When a Ga atom (bonded to 4 O; 3.17 Å from the defect) at an O vacancy holding two H (charge 0; as two H on metals; the missing O was bonded to 2 In and 1 Zn; nearest metals In at 2.0 Å, Zn at 2.1 Å, In at 2.1 Å, Zn at 3.6 Å and Zn at 3.6 Å) in low-density non-crystalline InGaZnO4 (mass density 5.53 g/cm³) is calculated with HSE06 on r2SCAN geometries (remark: such values missed their lab check; a learned potential made the glass), the quadrupole interaction constant C_Q of the ⁷¹Ga nucleus is 20.0 MHz.